compound & case & functional & remark & carbon 1s ionisation energy referred to the adsorbate-free surface's vacuum level after calibration against a single measured line [eV] \\
\hline
amorphous SiO2 with 4.1 OH per nm² & C atom (in a molecule with no bond to the surface; bonded to 2 H and 2 C; 0.4 Å below the adsorbate-free surface's top heavy atom) of intact adsorbed BuSH, coverage 0.69 per nm² & PBEsol ΔSCF on r2SCAN+rVV10 geometries & its lab check passed, but had no case like this; one small patch, and a learned potential made the glass; the surface is metastable, as it has a lower form & 290.35 \\